Simulation summary

SrGe$_8$ (P$\bar{3}$m1), temperature: 300
functional: Boltzmann equation in PET-MAD, on a structure that the potential relaxed and DFT didn't
remark: without scattering by electrons; metallic, and in good metals electrons carry most of the heat; the lattice part leaves out scattering by electrons, so may be too high
direction-averaged lattice thermal conductivity at room temperature from the phonon BTE with a machine-learning interatomic potential: 10.63 W/m-K
BTE-calculated κ$_{latt}$ in the direction of easiest heat flow at room temperature (ML interatomic potential): 12.25 W/m-K
lowest directional lattice thermal conductivity at room temperature from the Boltzmann transport equation with a machine-learning interatomic potential: 7.38 W/m-K
κ$_L$ anisotropy (max/min) at room temperature from the phonon BTE with an ML potential: 1.66
average isotopically pure lattice thermal conductivity at room temperature (BTE, machine-learning potential): 11.19 W/m-K
lattice thermal conductivity κ$_a$ at room temperature (Boltzmann transport, ML potential): 12.25 W/m-K

TlCuO (R-3c)
functional: r²SCAN+U
D$_{calc}$: 7.97 g/cm3
E$_{hull}$ (compound itself excluded from the hull): 65 meV per atom

SnGeBr8 (F-43m), carriers: electrons
functional: a thermal average over PBEsol's bands (fitted to HSE06's)
electron conductivity mass m*$_c$ from the HSE06 band structure: 0.408 m0

CdInGaGeN4 (Pc)
functional: r²SCANh
calculated energy band gap: 1.79 eV

Si$_2$ON$_2$ (disilicon dinitride oxide) (Pbcn)
functional: r²SCAN
D$_{calc}$: 2.80 g/cm3
E$_{hull}$ (compound itself excluded from the hull): -23 meV per atom
cohesive energy of the solid: 6.18 eV per atom
measured: Si2ON2 (sinoite, Cmc21): density 2.84 g/cm³ (calculated from X-ray cell)

Nb2B (P42/mnm)
functional: Meep, on r²SCAN
wire-grid polarizer extinction ratio at 365 nm: 38.9 dB
pass-axis transmittance of the wire grid at 365 nm: 63 %

AgZn$_2$AlSe$_4$ (I$\bar{4}$2m)
functional: r²SCAN
D$_{calc}$: 5.11 g/cm3
cohesive energy of the solid: 3.22 eV per atom

Mg$_4$MnO$_5$ (I4/m)
functional: Boltzmann equation in r²SCAN+U
κ$_C$/(κ$_P$ + κ$_C$) at room temperature (r2SCAN+U phonon BTE): 3.19 %
r2SCAN+U BTE mode-averaged phonon linewidth normalized by frequency at room temperature: 1.18 %

Mg$_2$W$_3$O$_8$ (P6$_3$mc)
functional: r²SCAN+U
formation enthalpy: -2.32 eV per atom

Mn$_8$FeGe$_7$N$_{16}$ (I$\bar{4}$), double counting: fixed, bands: r2scan, kelvin: 600
functional: r²SCAN+DMFT at 600 K with a fixed double counting, paramagnetic, with an assumed rate for phonons
DMFT resistivity at 600 K: 7507 micro-ohm cm
paramagnetic DMFT Seebeck coefficient at 600 K: 7 μV/K

CdZn$_5$Se$_3$S$_3$ (Pmm2)
functional: HSE
cell volume per atom: 22.4 A^3/atom

Be$_{23}$CrO$_{24}$ (P3m1)
functional: r²SCAN+U
D$_{calc}$: 3.13 g/cm3
E$_{hull}$ (compound itself excluded from the hull): 82 meV per atom

(101)-oriented Ga$_2$SiPo surface (I$\bar{4}$2d)
functional: r²SCAN+rVV10
remark: may be polar
surface energy γ: 0.82 J/m²

Be3SiAs2Po2 (P-4m2)
functional: r²SCAN+rVV10
bulk modulus K: 67 GPa

ZnMnS$_2$ (P$\bar{4}$m2)
functional: HSE
calculated minimum direct band gap: 3.60 eV

Na$_4$Ca$_4$Mn$_8$Sn$_3$Sb$_5$ (Pmm2)
functional: r²SCAN
net spin moment: 0.00 μ_B/atom